Ba2Pt3 [Cmce] by r²SCAN => mean interband ε2 from 800 to 2500 nm 18